First-principles data

HSE03 gives a neutral zirconium-site vacancy (VZr) in ZrO₂ (No. 137) (24 atoms/cell) a calculated max. energy gap near EF of 3.201 eV, a calculated ε(lowest unoccupied) − ε(highest occupied) of 1.569 eV and a maximum spin magnetic moment on a single atom of 0.749 μ_B. Measurements on undoped ZrO2 (tetragonal, P42/nmc) find a band gap of 5.8 eV. HSE06@PBE predicts that GeSiO₄ (No. 113) has a calculated max. energy gap near EF of 4.958 eV and a calculated ε(lowest unoccupied) − ε(highest occupied) of 4.958 eV.